Simulation summary

When hexagonal ZrTaCGe (space group P-6m2) is calculated with HSE06 hybrid DFT, the lowest Γ-point phonon frequency excluding acoustic modes (imaginary reported as negative) is 82.29 1/cm.
When tetragonal Re8Mo (space group I4/mmm) is calculated with PET-OMat-S (machine-learned potential), the volume per atom is 15.3 A^3/atom.